First-principles data

Within r2SCAN+SOC, the Al3InP2As2 (11-20) surface (space group R3m) (8.0 Å film) (remark: doubtful: it includes the strain energy of another functional's geometry) is found to have a surface energy of 0.82 J/m². The (001) surface of Ti5Se4 (space group I4/m) (5.1 Å film) was studied in LDA (remark: doubtful: it includes the strain energy of another functional's geometry), where its surface energy equals 1.53 J/m².